DFT results

Mo2CoNi2Si4 (space group P-3m1) / DFT (r2SCAN) / enthalpy of formation: -0.13 eV atom⁻¹
Mg2SeTe (space group P4/mmm) / hybrid DFT (HSE06) / enthalpy of formation: -1.13 eV atom⁻¹
ScPd14Zn (space group #123) / r²SCAN+SOC (remark: doubtful: it includes the strain energy of another functional's geometry) / enthalpy of formation: -0.32 eV atom⁻¹
VW2Si6 (space group #21) / optB88-vdW (remark: doubtful: it includes the strain energy of another functional's geometry) / enthalpy of formation: -0.13 eV atom⁻¹
ZrPtSe2Te2 (space group #8), freestanding sheet, 1L / PET-OMat-S (machine-learned potential) (remark: doubtful: it includes the strain energy of another functional's geometry) / enthalpy of formation: -0.73 eV atom⁻¹
BaSrBi4O8 (space group #8) / r²SCAN+D3(BJ) / enthalpy of formation: -1.90 eV atom⁻¹
Al5GaP5As (space group #1) / PET-OMAD-S (machine-learned potential) / enthalpy of formation: -0.51 eV atom⁻¹
HfAuCuZn (space group #216) / OFR2 (remark: doubtful: it includes the strain energy of another functional's geometry) / enthalpy of formation: -0.32 eV atom⁻¹
HfZrS2Se2 (space group #11), freestanding sheet, 1L / r²SCAN+D3(BJ)-ATM / enthalpy of formation: -1.66 eV atom⁻¹
Li2CaAg2As2 (space group R-3m) / r²SCAN+SOC (remark: doubtful: it includes the strain energy of another functional's geometry) / enthalpy of formation: -0.71 eV atom⁻¹
TaMoN (space group #8) / PET-OMAD-S (machine-learned potential) / enthalpy of formation: -0.67 eV atom⁻¹
KTl2AgH4 (space group #44) / LAK (remark: doubtful: it includes the strain energy of another functional's geometry) / enthalpy of formation: 0.08 eV atom⁻¹
ZrPd2Al5 (space group #139) / hybrid DFT (HSE06) (remark: doubtful: it includes the strain energy of another functional's geometry) / enthalpy of formation: -0.83 eV atom⁻¹
KTlSe2 (space group #140) / r²SCAN+D3(BJ)-ATM / enthalpy of formation: -0.82 eV atom⁻¹
HfZrNb2Si2 (space group I4mm) / DFT (r2SCAN) / enthalpy of formation: -0.78 eV atom⁻¹
Sn2SeTe (space group #26) / RPA@r²SCAN / enthalpy of formation: -0.35 eV atom⁻¹